Simulation summary

With r²SCAN+rVV10, we obtain for the reaction HfCp2Me2 → Hf(C5H5)2Me* + Me* (HfCp2Me2 = bis(cyclopentadienyl)dimethylhafnium) on bare W(110) surface (1.13 nm² cell) a Bader charge of the reacting W atom at the transition state of 0.10 e, a Bader charge of the reacting Hf atom at the transition state of 1.88 e and a Bader charge of the reacting C atom at the transition state of -0.56 e. With r²SCAN+rVV10, we obtain for the reaction SiMe3(NMe2) → C5H14NSi* + H* (by C-H scission, on the surface's metal atoms; SiMe3(NMe2) = (dimethylamino)trimethylsilane) on bare tetragonal W2N(001), of the β-Mo2N type (1.46 nm² cell) (remark: a structure isn't fully relaxed; the slab has a lower form) a Bader charge of the reacting W atom at the transition state of 1.11 e, a Bader charge of the reacting C atom at the transition state of -1.06 e and a Bader charge of the reacting H atom at the transition state of -0.07 e. Calculations on the etch step HCl(g) → Cl (on 1 W) + H (on 1 O) (HCl splitting its H-Cl bond, starting over W and O) on clean monoclinic WO₃(001) surface (1.08 nm² cell) with r²SCAN+rVV10 yield a Bader charge of the reacting W atom at the transition state of 3.13 e, a Bader charge of the reacting O atom at the transition state of -1.10 e, a Bader charge of the reacting Cl atom at the transition state of -0.50 e and a Bader charge of the reacting H atom at the transition state of 0.51 e. Calculations on the reaction O-WF5* + H → O-WF4* + HF (ligand's removal by a hydrogen atom; following O-H* + WF6 → O-WF5* + HF; the grafted W is bonded to one O of the surface) on (101)-oriented alpha-cristobalite SiO₂ with a silanol number of 4.9 OH/nm2 (all single silanols) (1.63 nm² cell) with r²SCAN+rVV10 (remark: charges from the smooth valence density) yield a Bader charge on the reacting W atom in the transition state of 3.27 e, a Bader charge on the reacting F atom in the transition state of -0.62 e and a Bader charge on the reacting H atom in the transition state of 0.19 e.